Calculated properties

According to PBE0-D3(BJ)//ωB97X-D3(BJ), the gas-phase dissociative electron attachment e⁻ + NHiPr → iPr⁻ + NH (parent molecule: isopropylaminyl radical) (remark: not checked against measurements) has a minimum energy thermochemically required for the reaction at 0 K of 3.67 eV. According to ωB97M-V//ωB97X-D3(BJ), the gas-phase dissociative ionization e⁻ + nacnac → CH3NC(CH3)CHC(CH3)NCH2⁺ + H + 2 e⁻ (parent molecule: the neutral radical of the N,N'-dimethyl-2,4-pentanediiminato ligand) (remark: not checked against measurements) has a minimum energy thermochemically required for the reaction at 0 K of 9.50 eV.